Computed values

When the reaction O-H* + GeMe4 → O-GeMe3* + CH4 (first ligand exchange) on hydroxylated α-Al2O3(0001), with 15.3 bridging OH per nm² (1.37 nm² cell) is calculated with rev-vdW-DF2//r2SCAN+rVV10 (remark: not checked against measurements), the reactant adsorption energy (negative if bound) is -0.40 eV, the E_rxn (non-interacting reactants to non-interacting products) is 0.69 eV, the ΔE from infinitely separated reactants to infinitely separated products for the best of the sites tested is -0.62 eV, the ΔE_rxn from separated reactants to products still adsorbed on the surface is 0.48 eV and the gaseous product desorption energy is 0.20 eV.
When the 12 Ga atoms in amorphous 2:1:3 indium-gallium-zinc oxide (pristine structure from quench run 4) is calculated with r2SCAN with semicore states (remark: such values missed their lab check; a learned potential made the glass), the overall mean magnitude of the ⁷¹Ga NMR quadrupolar coupling C_Q is 16.3 MHz and the mean abs(C_Q) of ⁷¹Ga (10 sites, Ga–O CN = 4) is 15.9 MHz.
When the etch step Cl2(g) → Cl (on a further Ge) + Cl (on the site's own Ge), with the surface's Ge-Ge and Ge-Ge parted, and Ge-H formed (the first reaction of Cl2 near the Ge-Ge chain bond of (*Ge)(*GeH)2GeH) on (110) surface of germanium with every outermost atom terminated by a single hydrogen atom (in-plane cell area of 1.36 nm²) is calculated with rev-vdW-DF2//r2SCAN+rVV10 (remark: r2SCAN+rVV10 missed its lab check on barriers; a lower path may exist; another bond may react more easily), the E_a (from the adsorbed state) is 0.60 eV, the transition-state energy relative to the separated reactants is 0.35 eV and the reverse activation energy is 1.75 eV.
We ran r2SCAN ΔSCF on r2SCAN+rVV10 geometries on a surface O atom (bonded to Ga and Zn, and to Hf of the adsorbate; 0.7 Å below the adsorbate-free surface's top heavy atom) beside the adsorbed product of the step O-Hf(NEtMe)3* + H2O → O-Hf(NEtMe)2(OH)* + HNEtMe (earlier: Hf(NEtMe)4 binds at O-H and loses NEtMe as HNEtMe) on InGaZnO4 (amorphous, 6.9 surface OH per nm²) (adsorbed at an areal density of 0.86/nm²) (remark: its lab check passed, but had no case like this; one small patch, and a learned potential made the glass; the surface is metastable, as it has a lower form; the product may have lower forms) and found that its O 1s BE (vs. E_vac of the adsorbate-free surface, one-point calibration to experiment) is 534.95 eV, its O 1s binding energy shift relative to the substrate peak is 0.41 eV, its initial-state part of BE(O 1s) − BE(substrate O 1s) is -0.02 eV and its relaxation contribution to the O 1s chemical shift with respect to the substrate peak is 0.43 eV.
We ran ωB97M-V//r2SCAN+rVV10 on the reaction Y* + 3 F* + 2 Si(CH3)3(OCH3)(g) → Y vacancy + YF(OCH3)2(g) + 2 SiF(CH3)3(g) at a top Y atom (originally bonded to 3 O and 3 F) on surface-fluorinated bixbyite Y2O3(111) (F coverage: 3.1 atoms/nm²) (cell area 1.94 nm²) (remark: r2SCAN+rVV10 missed its lab check on which materials etch) and found that its overall energy of reaction per atom etched is 9.10 eV.
When an O atom (neighbours Zn at 1.83 Å (which has 4 O), Zn at 1.90 Å (4 O), Zn at 1.90 Å (4 O); 3.15 Å from the defect) at an O vacancy (charge 0; the missing O was bonded to 4 Zn; nearest metals Zn at 1.4 Å, Zn at 1.9 Å, Zn at 1.9 Å, Ga at 3.3 Å and Zn at 3.5 Å) in amorphous Ga-Zn oxide (Ga:Zn = 1:5) (1 eV broadening, energy scale calibrated to ZnO's measured peak) is calculated with r2SCAN with half a core hole (remark: not checked against measurements; a learned potential made the glass), the O K-edge XANES peak height (absolute cross section, peak 1 of 2) is 1.15 Mb and the absolute height of the 2nd of 2 peaks in the oxygen K-edge absorption spectrum is 0.49 Mb.
When gaseous GaCl(OEt) (name: chloro(ethoxo)gallium) is calculated with binary-encounter-Bethe (BEB) theory on Hartree-Fock orbitals with an ωB97M-V threshold (remark: this method missed its lab check), the peak electron-impact TICS is 12.5 Å².
When a 6-atom In cluster on bare β-Si3N4(0001) (lowest heaped or upright form) is calculated with r2SCAN+rVV10 (remark: the surface is metastable, as it has a lower form), the minimum intra-cluster In-In bond length is 2.83 Å, the shortest distance to a surface N atom is 2.14 Å, the net Bader charge of the cluster is 2.95 e, the cluster net spin magnetic moment from Hirshfeld analysis is 1.1 μB and the cluster–support adhesion energy, E_adh (gas-phase cluster fixed in the adsorbed geometry as reference, positive for binding) is 12.86 eV.